Crystal; Case; Theory; Remark; Energy of the crystal that it was cut from relative to the bulk monoclinic (P21/c) phase [meV per cation]
free-standing (011) slab of polar orthorhombic (Pca21) Hf0.5Zr0.5O2 with 8 cation layers; polar axis [001], Hf planes alternating with Zr planes, adsorbed F⁻ (positive face) and F on O sites (negative face), each at a coverage of 2 per 37 Å²; r²SCAN on r²SCAN+rVV10 geometries; not checked against measurements; 54.6